{"compound": "TaNiAl2", "space_group": "I-4m2", "system": "(100) surface, 7.6 Å film", "method": "PW91", "DOS within ~0.2 eV of E_F [states/eV per atom]": 0.829}
{"compound": "rhombohedral MnBi2Te4", "space_group": "No. 166", "system": "nanosheet, thickness 1 layer", "method": "LDA", "remark": "not the ground state", "ionization potential (IP) [eV]": 4.9}
{"compound": "3R-MoS2", "system": "nanosheet, 4-layer-thick film", "method": "LDA", "remark": "doubtful", "EA [eV]": 4.4, "lab value": "MoS2 (P63/mmc): electron affinity 4 eV"}
{"compound": "cubic NiSi2 (110)", "space_group": "No. 225", "system": "3.8 Å slab", "method": "GGA-PBE", "work function [eV]": 4.3, "lab value": "NiSi2 (Fm-3m): work function 5.03 eV"}
{"compound": "Nb5W3Se8S8", "space_group": "P1", "method": "PBE+D3(BJ)", "average volume per atom [Å³ per atom]": 20}
{"compound": "tetragonal Ti2TaWN2 (110)", "space_group": "No. 99", "system": "8.6 Å slab", "method": "PET-MAD-S 1.6 (machine-learned potential)", "surface energy [J/m^2]": 1.7}
{"compound": "BiSbTe3", "system": "sheet", "method": "GGA-PBEsol", "lattice parameter a [Å]": 4.289, "b lattice parameter [Å]": 7.441, "separation of the outermost nuclei along the surface normal [Å]": 7.442}
{"compound": "orthorhombic CdSb (001)", "space_group": "No. 61", "system": "4.3 Å slab", "method": "revPBE", "remark": "doubtful: it includes the strain energy of another functional's geometry", "surface energy [J/m^2]": 0.2}
{"compound": "monoclinic In2GaSe2S", "space_group": "No. 8", "system": "nanosheet, thickness 1 layer", "method": "PBE+D3(BJ)", "ionization potential (IP) [eV]": 6.0}
{"compound": "ordered Sc0.5Al0.5N", "system": "(110) slab, film thickness ~8 Å, {100}-oriented with respect to the parent cubic axes, Ga in place of the outermost Sc", "method": "HSEsol", "calculated minimum vertical band gap [eV]": 2.488}
{"compound": "InBi", "space_group": "F-43m", "system": "(110) surface, 7.1 Å film", "method": "LDA", "work function [eV]": 4.5}
{"compound": "trigonal GeSi5C5Sn", "space_group": "No. 156", "system": "V_C⁰ center (site 3 of 5), 36-atom simulation cell, with respect to the elemental phases", "method": "GGA-PBEsol", "E_form [eV]": 2.6}
{"compound": "monoclinic ordered Cs0.5Rb0.5LuSe2 (010)", "space_group": "No. 12", "system": "4.2 Å slab", "method": "PET-OMat-S (machine-learned potential)", "surface energy [J/m^2]": 0.3}
{"compound": "open-framework Si (Si24)", "space_group": "No. 63", "system": "Si_i⁰ center, 36-atom simulation cell, with respect to the elemental phases", "method": "RPBE", "remark": "doubtful: it includes the strain energy of another functional's geometry", "E_form [eV]": 2.6}
{"compound": "tetragonal Nb5SbO6", "space_group": "No. 139", "method": "MACE-MPA-0 (machine-learned potential)", "average volume per atom [Å³ per atom]": 14}
{"compound": "monoclinic ordered YSc1.5In0.5AlN4", "space_group": "No. 6", "method": "r²SCAN", "remark": "doubtful: it includes the strain energy of another functional's geometry", "formation energy from the elements [eV/atom]": -1.6}